DFT results

orthorhombic tantalum oxide Ta2O5 in Pmmn by PBE (remark: doubtful: it includes the strain energy of another functional's geometry) -> energy relative to the C2/m structure -24.94 meV/atom